Calculated properties

compound, system, functional, mean Bader charge of Ge [e], mean Bader charge of Zr [e], mean Bader charge of O [e]
"tetragonal (P42/nmc) ZrO2 with Ge on 6.25% of the cation sites, the dopants occupying adjacent cation planes in turn, normal to the b axis of the polar phase", "Zr30Ge2O64 supercell, zero stress", r2SCAN+rVV10, 2.49, 2.70, -1.34